DFT results

Within r2SCAN, Sr2Au4AlSn3 (P-4m2) is found to have a formation energy from the elements of -0.60 eV atom⁻¹.